Q: What does r²SCAN give for Si2SbAs (R3m)?
A: The E_form is 0.0 eV per atom.

Q: What does PBEsol give for Li2Cu5S5 (P3m1, no. 156)?
A: The E_form is -0.5 eV per atom.

Q: What does r2SCAN+rVV10 give for AgInOCl2 (Pmmn)?
A: The E_form is -1.3 eV per atom.

Q: What does r2SCAN+rVV10 give for CsBrF6 (R-3, no. 148)?
A: The mass per unit volume is 3.99 g/cc, the signed distance to the hull of all other phases (positive above) is -76 meV/atom and the cohesive energy per atom is 2.59 eV per atom.